First-principles data

* tetragonal BiF4 (I4/mmm): r2SCAN+rVV10 exfoliation energy 9.0 meV/Å², exfoliation energy 26 meV/atom, exfoliation energy from a better stacking 20.1 meV/Å²
* tetragonal Zr2GeAsTe2 (P-4m2): r2SCAN+rVV10 exfoliation energy 25.6 meV/Å², exfoliation energy 61 meV/atom, layer states at Fermi level 0.26 per eV per atom, layer work function 4.60 eV, layer thickness between outermost nuclei 6.91 Å
* rhombohedral sodium hexachloroplumbate (R-3): r2SCAN+rVV10 exfoliation energy 9.9 meV/Å², exfoliation energy 45 meV/atom, layer ionisation energy 8.59 eV
* trigonal GaGeSbSe (P3m1): r2SCAN+rVV10 exfoliation energy 15.5 meV/Å², exfoliation energy 52 meV/atom, exfoliation energy from a better stacking 16.0 meV/Å², layer step in vacuum level 0.07 eV
* monoclinic AgIBr4 (C2/c): r2SCAN+rVV10 exfoliation energy 11.4 meV/Å², exfoliation energy 50 meV/atom, exfoliation energy from a better stacking 13.5 meV/Å²
* triclinic PdTi2S6 (P-1): r2SCAN+rVV10 exfoliation energy 21.5 meV/Å², exfoliation energy 75 meV/atom, layer ionisation energy 5.78 eV, layer electron affinity 5.33 eV
* trigonal Mg2Ga2Se2S3 (P-3m1): r2SCAN+rVV10 exfoliation energy 15.9 meV/Å², exfoliation energy 22 meV/atom, layer ionisation energy 5.74 eV, layer electron affinity 3.53 eV, layer thickness between outermost nuclei 12.22 Å
* Ba4N2F (R-3m): r2SCAN+rVV10 exfoliation energy 43.9 meV/Å², exfoliation energy 85 meV/atom, layer states at Fermi level 0.37 per eV per atom, layer work function 3.12 eV, layer thickness between outermost nuclei 9.48 Å